formula & symmetry & functional & mean Bader basin volume (Sr) [Å³] & mean Bader basin volume (Rh) [Å³] & mean Bader basin volume (Cu) [Å³] \\
\hline
orthorhombic Sr$_3$Rh$_3$Cu$_8$ & Immm & r2SCAN & 19.5 & 21.2 & 17.1 \\